Calculated properties

Formula, Space group, System, Method, Remark, Result
"ZnTe, doped with 10^17.65 cm⁻³ Li, grown at 600 °C with anion share 1", -, -, HSE (33% exact exchange) defect energies with mass action, "in holes, at the solubility limit", log₁₀(doping limit/cm⁻³) 18.94
Cs2PdBr4, "I4/mmm, #139", -, hybrid DFT (HSE06), -, calculated energy band gap 2.86 eV
TlAlO2, "R32, #155", -, the Bethe-Salpeter equation (on r²SCAN's bands), -, BSE binding energy of the lowest singlet exciton 0.348 eV; energy of the first bright exciton relative to the lowest singlet exciton 71 meV; first bright exciton's total oscillator strength 2.82 per nm³; first bright exciton's oscillator strength in its most strongly absorbed polarisation 4.2 per nm³; energy of the lowest singlet exciton relative to the lowest triplet 153.6 meV
Th2CN, "R-3m, #166", -, DFT-PBE, -, net magnetic moment μ 0.00 μB per atom
NpCu6Si2, P4/mmm, -, DFT (r2SCAN), -, ρ 8.92 g/cm^3; energy of cohesion 4.35 eV/atom
TlCoS2, "R-3m, #166", "(0001)-oriented surface, without spin polarization", r²SCAN+rVV10, -, surface energy 0.33 J/m2
AlGa2InSb4 at −1% strain, -, -, "VASP (HSE06, coarse mesh)", -, log10 of the direct electron Auger coefficient C_n -28.49 cm⁶/s; log10 of the direct Auger recombination coefficient for holes -28.61 cm⁶/s; energy of the lowest X or L valley above the Γ valley 0.0251 eV
"slab of Si(111) (surface site fractions ⅔ H and ⅓ Cl, lattice strain +0.5%)", -, -, DFT-PBEsol, -, surface grafting energy -0.225 eV per site
ZrCu2P2, "P-3m1, #164", (0001)-oriented surface, "learned potential, on a structure that it relaxed and DFT didn't", -, "H adsorption energy from a machine-learned potential (structure relaxed with the same potential) 0.73 eV; MLIP adsorption energy of CH3 (MLIP-relaxed structure) 1.29 eV; hydrogen adsorption energy minus CH3 adsorption energy, relaxed and evaluated with a machine-learning interatomic potential -0.56 eV"
Cs2HfF6, "P-3m1, #164", -, hybrid DFT (HSE06), -, calculated energy band gap 9.68 eV
Hf2S, "P63/mmc, #194", -, DFT (r2SCAN), -, V/N 19.1 Å³/atom
BaZnBiSb, "I4/mmm, #139", -, r²SCAN+rVV10, -, calculated energy band gap 0.00 eV
LaIr3, "R-3m, #166", -, DFT (r2SCAN), -, ΔH_f -0.58 eV/atom
KNb(BO3)2, "R-3, #148", -, r²SCAN+rVV10, -, ρ 3.39 g/cm^3; decomposition energy (negative if stable) 31 meV atom⁻¹; energy of cohesion 6.45 eV/atom
SiGe grown at 800 °C with 35% Ge and Ga doping of 10^20 cm⁻³, -, -, "HSE (25% exact exchange in Si, 33% in Ge) defect energies with mass action", -, log10 hole carrier concentration (cm-3) 20.00; log₁₀ of the concentration of compensating charges in cm⁻³ 12.94; chemical-potential supersaturation 0.0537 eV
"GaInPSb on InAs at −1% strain, cation first", -, -, our DFT code (r²SCAN), positive if it keeps its carrier in the second material, VBO -0.322 eV; CBO 0.305 eV